Compound & Symmetry & Case & Functional & Remark & Result \\
\hline
Rh & Fm-3m & Cu-N pair (Cu on Rh's site and interstitial N), 108-site supercell, 3.32 Å apart, sharing 3 host neighbours, N beside 6 Rh & r²SCAN & - & shortest N-Rh distance 2.00 Å \\
magnesium oxide & Fm$\bar{3}$m, #225 & Ag$_{Mg}$, charge +1, spin 1, about Oh symmetry, nucleus: Ag with 6 O at 2.15 Å, part of the defect and with the most spin & PBEsol on HSE06 geometries & transition-metal guests' couplings missed their lab check; the orbital term is left out, and may be large & axial ¹⁰⁷Ag hyperfine coupling b (A∥ = a + 2b) 0.00 MHz \\
reaction Ni(Me-amd)2* → Ni(Me-amd)* + Me-amd* on Ni/Si-terminated NiSi(111) precovered with 7.8 Ni per nm² & - & 1.54 nm² cell, Me-amd: N,N'-dimethylacetamidinate & r2SCAN+rVV10//rev-vdW-DF2 & the same calculation in rev-vdW-DF2 missed its lab check on clean surfaces' barriers; the surface itself rearranges; the saddle has no imaginary mode on a rigid slab & activation barrier from the adsorbed reactant 0.41 eV \\
pristine (010) surface of β-Ga$_2$O$_3$ & - & ordered monolayer of the sulfonic acid C4H10O3S (R-SO3H → RSO3* + H*, R = butyl, H* on a surface anion) & BEEF-vdW on rev-vdW-DF2 geometries & not checked against measurements; the uncoated surface has a lower, rebuilt form; a small difference, which magnifies errors & reaction energy per added molecule (on going from 1.46 to 2.91 per nm², negative if favourable) -2.3 eV; reaction energy per added molecule (on going from 2.91 to 4.37 per nm², negative if favourable) -1.8 eV \\
third intermediate in the aqueous cleavage of the Ge-N bond of GeF3-NHGe(OH)3 (a cluster model of the oxidised surface of a nitride of Ge) by HF2⁻ & - & 3 further explicit waters, etchant at 1 mol/L, associative path; at this point: adduct & B3LYP-D4/C-PCM & - & Ge-N distance (bond to the leaving group) 1.948 Å; Ge-O distance (new bond) 1.769 Å; angle between the new bond and the bond to the leaving group 118 degrees \\
m-hafnium oxide & - & nearest-neighbor Al$_{Hf}$–Zr$_{Hf}$ pair, charge 0, spin 1/2, about C1 symmetry, nucleus: Hf with 7 O at 2.04 to 2.29 Å, 2.29 Å from the atom with the most spin & HSE06 & a lower, rearranged state exists & net spin on the atom (in its Voronoi cell) -0.011 electrons; net p spin on the atom (in its PAW sphere) -0.001 electrons; net d spin on the atom (in its PAW sphere) -0.010 electrons \\
GaAs (F-43m) with Ca on 3.12% of the Ga sites (6.9×10²⁰ cm⁻³) & - & periodic array of neutral dopants, at the undoped r2SCAN lattice, no spin-orbit coupling & LAK on r2SCAN geometries & not checked against measurements & Fermi level below the valence band edge (undoped host with as many holes in jellium) 0.221 eV \\
(0001)-oriented α-Al$_2$O$_3$ with a hydroxylated surface (15.3 bridging OH sites/nm²) & - & ordered monolayer of the silanetriol C11H27NO3Si (O-H* + R-Si(OH)3 → O-Si(OH)2R* + H2O, R = 11-aminoundecyl) & rev-vdW-DF2 & not checked against measurements; the silanes aren't cross-linked; a small difference, which magnifies errors & reaction energy per added molecule (on going from 3.41 to 5.11 per nm², negative if favourable) -0.1 eV \\
cubic indium oxide & - & nearest-neighbor Al$_{In}$–W$_{In}$ pair, ground-state structure at each charge state q & r²SCAN & not checked against measurements & relaxation volume (charge +3, Fermi level at the valence band top) -10.0 Å³; relaxation volume (charge +3, Fermi level at the conduction band bottom) 6.2 Å³; slope of the formation energy with tensile biaxial strain in the (001) plane (charge +3, Fermi level at the valence band top, minimum over orientations) 89 meV/%; slope of the formation energy with tensile biaxial strain in the (001) plane (charge +3, Fermi level at the valence band top, maximum over orientations) 113 meV/%; slope of the formation energy with tensile strain under uniaxial stress along [110] (charge +3, Fermi level at the valence band top, minimum over orientations) 25 meV/%; slope of the formation energy with tensile strain under uniaxial stress along [110] (charge +3, Fermi level at the valence band top, maximum over orientations) 42 meV/% \\
Ta$_5$N$_6$ (tantalum nitride) & P6$_3$/mcm, #193 & interstitial Ca diffusion & optB86b-vdW on r2SCAN geometries & not checked against measurements; a lower path may be missing; may be a little too low, as the path may rely on the cell's periodic images & migration barrier (along [001]) 7.97 eV; solution energy at the highest saddle (against bulk Ca) 7.71 eV \\
In-Ga-O in the amorphous phase (In:Ga at. ratio 1:2) & - & Ga atom (bonded to 5 O; 3.61 Å from the defect) at an O vacancy (charge 0; the missing O was bonded to 3 Ga; nearest metals Ga at 1.5 Å, Ga at 1.6 Å, Ga at 2.6 Å, In at 3.1 Å and Ga at 3.4 Å) & HSE06 on r2SCAN geometries & such values missed their lab check; a learned potential made the glass & quadrupole coupling C_Q of ⁷¹Ga -17.5 MHz \\
oxygen vacancy with an added hydrogen atom near the interface of monoclinic HfO$_2$(001) deposited on amorphous SiO$_2$ & - & 0.2 Å inside the m-HfO$_2$ layer, measured from interface 1 & HSE06 & one site in one model; the passivant doesn't stay bonded at the defect; its depth differs with its charge & net spin moment (charge state +2) 1 μB; length of the H atom's shortest bond, to O (charge state +2) 0.965 Å; intrinsic atomic orbital (IAO) charge of the H atom (charge state +2) 0.44 e; largest Hirshfeld spin of one atom, on Hf (charge state +2) 0.35 μB \\
SiO2 on the polar faces of GaN & - & added F atom (bonded to 2 Ga at 1.93 to 1.95 Å with an angle of 145°; 0.2 Å into the GaN from the interface at the Ga face (0001) of GaN) at an N vacancy with added F (charge 0; 0.2 Å into the GaN from the interface at the Ga face (0001) of GaN) in a stack & r2SCAN ΔSCF on HSE06 geometries & atoms' shifts narrowly missed their lab check; one small model of the interface & core-level F 1s binding energy (from the valence band maximum of GaN, calibrated to one measured line) 683.95 eV \\
0.25 ML O(hcp)/Ru(0001)-(2×2) & - & surface Ru atom (bonded to O and 9 Ru, and to S of the adsorbate; 1.1 Å below the adsorbate-free surface's top heavy atom; one of 2 alike) beside intact adsorbed SO2, adsorbed at an areal density of 0.99/nm² & r2SCAN ΔSCF on r2SCAN+rVV10 geometries & - & core-level Ru 3d5/2 binding energy (from the Fermi level, calibrated to one measured line) 280.03 eV; core-level Ru 3d5/2 binding-energy shift (relative to the substrate's own line) 0.04 eV; initial-state part of the Ru 3d5/2 shift (relative to the substrate's own line) 0.01 eV; final-state (screening) part of the Ru 3d5/2 shift (relative to the substrate's own line) 0.03 eV \\
In-Zn-O in the amorphous phase (In:Zn at. ratio 5:1) & - & Zn atom (bonded to 4 O at 1.92 to 2.07 Å), quenched sample no. 6, free of defects & LAK on r2SCAN geometries & such values missed their lab check; a learned potential made the glass & quadrupole coupling C_Q of ⁶⁷Zn -23.2 MHz \\
O vacancy with 2 N in place of 2 O beside it near the interface of amorphous HfO$_2$ on amorphous In$_2$O$_3$ & - & 2.0 Å into the a-HfO$_2$ from interface 1 & HSE06 & one site in one model; shallow levels aren't counted; the defect moves or rebonds away from this site; a nearby site is lower; a lower state of another sort isn't counted; a more oxidized form may be more stable & stable charge with the Fermi level at the VBM of amorphous In2O3 6 e \\
N on O's site with added H near the interface of amorphous Al2O3 on amorphous InGaZnO4 & - & 2.7 Å into the amorphous Al2O3 from interface 1 & TASK & one site in one model; shallow levels aren't counted; the passivant doesn't stay bonded at the defect; includes a wider rearrangement of the stack; a more oxidized form may be more stable; its depth differs with its charge & stable charge with the Fermi level at the VBM of amorphous InGaZnO4 6 e; stable charge with the Fermi level at the CBM of amorphous InGaZnO4 0.00 e \\
surface-fluorinated wurtzite ZnO(10$\bar{1}$0), θ(F) = 11.9 nm⁻² & - & ligand transfer F* + BI3 → I* + BFI2, which hands I to a top Zn atom (originally bonded to 4 F and 1 O), periodic surface cell, 1.34 nm² in area & RPBE//r2SCAN+rVV10 & r2SCAN+rVV10 missed its lab check on barriers; a higher saddle may lie on the way; the surface is metastable, as it has a lower form & activation barrier (from the adsorbed state) 0.21 eV; transition-state energy (relative to the separated reactants) 0.44 eV; reverse barrier (from the adsorbed products) 0.32 eV \\
reaction AlH3(N(CH3)3)* → AlH2(N(CH3)3)* + H* on Al/Rh-terminated RhAl(110) precovered with 5.9 Cl per nm² & - & slab area 1.01 × 10⁻¹⁴ cm² per cell & RPBE//rev-vdW-DF2 & the layer rearranges into a higher form than its reference, and a lower one may exist & activation barrier from the adsorbed reactant 0.11 eV; energy of the transition state relative to the gas-phase reactant -1.49 eV; energy of the transition state less that on the clean surface, both relative to the gas 0.68 eV \\
BaF2(111) & - & reaction Ba(OCH3)* + F* → Ba vacancy + BaF(OCH3)(g) at a top Ba atom (originally bonded to 7 F), 1.48 nm² cell & ωB97M-V//r2SCAN+rVV10 & not checked against measurements & desorption energy of the etch product 6.04 eV \\
Ni(cyclo[C(CHCH3)CHCHCHCH]) adsorbed on Al-terminated Ni2Al3(10-11) & - & - & optB88-vdW//rev-vdW-DF2 & the same calculation in rev-vdW-DF2 missed its lab check & formation energy (against Ni(s), CH4(g) and H2(g)) 4.69 eV \\
bare TiN(100) & - & surface Ti atom (bonded to 5 N, and to O and Al of the adsorbate; 0.1 Å below the adsorbate-free surface's top heavy atom) beside the adsorbed product of the step AlMe2(OiPr) → AlMe(OiPr)* + Me*, coverage 0.86 per nm² & r2SCAN ΔSCF on r2SCAN+rVV10 geometries & its lab check passed, but had no case like this; the program warned about the relaxation's electronic state; the product may have lower forms & core-level Ti 2p3/2 binding-energy shift (relative to the substrate's own line) -0.23 eV; initial-state part of the Ti 2p3/2 shift (relative to the substrate's own line) -0.28 eV; final-state (screening) part of the Ti 2p3/2 shift (relative to the substrate's own line) 0.05 eV \\
boron- and tantalum-doped TiO$_2$ anatase (1 B and 1 Ta in place of titanium in 16 formula units) & - & lowest-energy configuration found, zero stress, space group P1, axes of the ideal anatase cell with a ≤ b & LDA & not checked against measurements; the cell is polar, so this may be a frozen ferroelectric's response; includes local shifts around the defects & ionic polarization from formal charges 11.3 μC/cm² \\
formation of OsO$_3$(NH$_2$NH)(OH) from OsO$_4$ and N$_2$H$_4$ via gas-phase addition & - & - & transition-state theory with Eckart tunneling on r2SCAN-D4//ωB97X-D3(BJ) & not checked against measurements; part of the path wasn't followed, so the barrier may be higher; may be far slower at low pressure & log10 of the rate constant in cm³ molecule⁻¹ s⁻¹ (100 °C, high-pressure limit) -23.7; log10 of the rate constant in cm³ molecule⁻¹ s⁻¹ (200 °C, high-pressure limit) -21.6; log10 of the rate constant in cm³ molecule⁻¹ s⁻¹ (300 °C, high-pressure limit) -20.2; log10 of the rate constant in cm³ molecule⁻¹ s⁻¹ (400 °C, high-pressure limit) -19.2 \\
Ta substituting for Si at the coincidence interface of Si-terminated CoSi2(111) with β-Si3N4(0001) & - & one solute atom per 0.49 nm², matched at 4:1 surface cells, rotated by 0°, Si3N4 strained by -1.2% and -1.2% & r²SCAN & this method missed its lab check; an idealized interface, with no sites tried inside the Si3N4; depends on the coverage, as the cell is narrow; the fracture surfaces are metastable; holds only for this coverage, as the guest rebuilds the face; includes a transfer of charge that parted faces wouldn't have & Rice-Wang change in the work of separation per solute atom (negative if embrittling) (solute on the Si3N4 fracture surface) 0.54 eV; change in the work of separation per area (solute on the Si3N4 fracture surface) 0.18 J/m² \\
SiBr$_4$* dissociation to SiBr$_3$* + Br* over Si-precovered, Si-terminated Mo$_3$Si(110) (11.8 adatoms/nm²) & - & slab area 1.35 × 10⁻¹⁴ cm² per cell & harmonic transition-state theory on optB88-vdW//rev-vdW-DF2 & the same calculation in rev-vdW-DF2 missed its lab check on clean surfaces' barriers; the surface itself rearranges; the saddle is mainly another motion than the bond's breaking & log10 of the backward rate constant in s⁻¹ (300 °C, per site at unit coverages) 0.2 \\
boron nitride & F$\bar{4}$3m, #216 & Hf$_{i}$, lowest-energy structure on the migration pathway & r²SCAN & not checked against measurements & relaxation volume (charge +4, Fermi level at the valence band top) 25.0 Å³; relaxation volume (charge +4, Fermi level at the conduction band bottom) 27.1 Å³ \\
gas-phase reaction Nb(CH$_3$)$_3$Cl$_2$ + CH$_3$OH → Nb(CH$_3$O)(CH$_3$)$_3$Cl + HCl & - & - & ωB97X-D3(BJ) & - & Nb-Cl distance (reacting bond in the first reactant) 2.32 Å; Nb-Cl Mayer bond order (reacting bond in the first reactant) 1.15; Hirshfeld charge on the Nb in the first reactant 0.79 e; H-O distance (reacting bond in the second reactant) 0.96 Å; H-O Mayer bond order (reacting bond in the second reactant) 0.98 \\
dimolybdenum carbide & Pbcn, #60 & Be diffusing by the vacancy mechanism, substituting for Mo, with an Mo vacancy partner, cell setting a < c < b, rich conditions bounded by the elemental phases or by spontaneous vacancy formation, other compounds neglected & PBEsol on r2SCAN geometries & the same calculation in r2SCAN missed its lab check; diffusion in real samples may be far faster & activation energy of diffusion with equilibrium vacancies (Mo-rich) 5.11 eV; activation energy of diffusion with equilibrium vacancies (C-rich) 4.80 eV \\
planar-constrained hexagonal h-GaN with 4.17% of the cations replaced by Li and 4.17% by Ta & - & zero stress, one Ga$_{44}$Li$_2$Ta$_2$N$_{48}$ special quasirandom structure (SQS) & r2SCAN+rVV10 & - & effective coordination number of Ga 3.6; mean bond length of Ga 1.941 Å; effective coordination number of Li 3.6; mean bond length of Li 2.029 Å; effective coordination number of Ta 4.1; mean bond length of Ta 1.977 Å \\
zinc-blende BP & F-43m & Cr on B's site, charge -1, no free-carrier scattering & HSE06 (partly with r2SCAN force constants) + T-matrix and Boltzmann transport & the same calculation in r2SCAN missed its lab check on dopants that give free carriers; from a small supercell, whose images affect the defect strongly & threshold defect concentration (lowering the lattice thermal conductivity at 300 K by 10%) 1.4e+18 cm⁻³; threshold defect concentration (lowering the lattice thermal conductivity at 300 K by 50%) 3.2e+19 cm⁻³ \\
near-interfacial V_O defect containing 2 added H atoms, a-La$_2$O$_3$ on a-SiO$_2$ & - & 1.8 Å into the a-La$_2$O$_3$ from interface 1 & HISS & one site in one model; a metastable level in HSE06; the passivant doesn't stay bonded at the defect; the defect moves or rebonds away from this site; includes a wider rearrangement of the stack; an unsure charge correction; its depth differs with its charge; the same calculation in HSE06 missed its lab check & transition level above valence band of amorphous La2O3 (+4/+3) 4.63 eV \\